Simulation summary

Calculations on AlInBSb3 [Imm2] with DFT-PBEsol yield a minimum optical phonon frequency ω_min at the Γ point (imaginary modes negative) of 36.80 cm⁻¹.